Crystal; Space group; Functional; Formation energy [eV/atom]
NiSbAs; P2/m; r²SCAN; -0.17
Gd2B5; P21/c; r²SCAN; -0.62
Ta2V3Mo3; Immm; r²SCAN; -0.07
K2Fe(SO4)2·2H2O; P-1; r2SCAN+U; -1.66
CsRbNiI4; P21/m; r2SCAN+U+rVV10; -1.11
Ti2NbIr; P42/mmc; r²SCAN; -0.60
NaBiTe2; R-3m; r2SCAN+rVV10; -0.64
CoNi; I41/amd; r²SCAN; -0.01
Y2NiRuO6; P21/c; r2SCAN+U; -2.63
YCo2RhB; P4/mmm; r²SCAN; -0.39
CuCm4O7; C2/m; r²SCAN; -3.04
LiMn3Se2S4; P-3m1; r2SCAN+rVV10; -0.89
Rh3TlSnS2; R-3m; r²SCAN; -0.52
C2H8NO6P; P21/c; r2SCAN+rVV10; -1.08
In3ZrF7; P1; r2SCAN+rVV10; -2.83
Ni3Pa(BO3)4; C2; r2SCAN+U; -2.32